Simulation summary

PW91 run on Co1 O2 Zn1 [P3m1, #156] (remark: not the ground state; doubtful) finished: mean density of states in a window of roughly ±0.2 eV centred on E_F = 0.126 states/eV per atom, spin polarization near the Fermi level = -87.86 %